First-principles data

| compound | space group | case | theory | result |
|---|---|---|---|---|
| Pd3Li | Pm-3m | - | PBEsol | cell volume per atom 14.0 A^3/atom |
| Cd2SeTe | R-3m | +1.5% shear strain between [1-100] and [0001] | PET-MAD-S 1.6 (machine-learned potential) | E_strained − E_unstrained 0.545 meV atom⁻¹; τ 0.453 GPa |
| SnReS4 | Imma | - | PBE | magnetic moment 0.06 μB/atom |
| Pb2HfTiO6 | Pmm2 | +2.4% biaxial strain in the (001) plane | PET-MAD-S 1.6+D3(BJ) (machine-learned potential) | E_strained − E_unstrained 11.98 meV atom⁻¹; average in-plane normal stress (+ tensile, − compressive) 5.908 GPa |
| CdZnS2 | P3m1 | - | PET-OMat-S (machine-learned potential) | cell volume per atom 23.1 A^3/atom |
| Sc2CoNbO6 | C2/m | - | PBE | enthalpy of formation -2.57 eV per atom |
| Mg3ZnO4 | Pm-3m | +1.5% shear strain between [001] and [110] | r2SCAN | electron band mass 0.30 m0 |
| CuAuO2 | R-3m | on the lattice of CuInO2 | PBEsol | near-Fermi-level density of states (DOS, window half-width ≈ 0.2 eV) 0.660 states/eV per atom; Fermi-surface average of v_F 2.429 10⁵ m/s |
| BaCaZr2O6 | Imm2 | on the lattice of BaCaTi2O6 | PBEsol | nearest-neighbor distance averaged over all atoms 2.084 Å; average distance from the Zr site to its 6 nearest neighbors 2.029 Å |
| beta-Ge3N4 | P63/m | -1.5% biaxial strain in the (0001) plane, other dimensions held | PBE | E_strained − E_unstrained 8.814 meV atom⁻¹; average in-plane normal stress (+ tensile, − compressive) -6.897 GPa |
| Li2Ag3 | I4/mmm | +2.4% biaxial strain in the (001) plane, other dimensions held | PBEsol | E_strained − E_unstrained 5.406 meV atom⁻¹; average in-plane normal stress (+ tensile, − compressive) 2.448 GPa |
| Cu2ClBr | P3m1 | +1.6% biaxial strain in the (0001) plane | PET-MAD-S 1.6 (machine-learned potential) | E_strained − E_unstrained 2.521 meV atom⁻¹; average in-plane normal stress (+ tensile, − compressive) 1.203 GPa |
| TiTaMo6 | P4/mmm | at 1.5 GPa | PBE | near-Fermi-level density of states (DOS, window half-width ≈ 0.2 eV) 0.581 states/eV per atom |
| Ag2CuSn | P3m1 | at 10 GPa | WC | near-Fermi-level density of states (DOS, window half-width ≈ 0.2 eV) 0.300 states/eV per atom |
| ScTaO4 | Cmc21 | at 3 GPa | MACE-MPA-0+D3(BJ) (machine-learned potential) | cell volume per atom 12.5 A^3/atom |
| HfZrCl8 | P-1 | - | optB88-vdW | theoretical VBM–CBM gap 3.49 eV |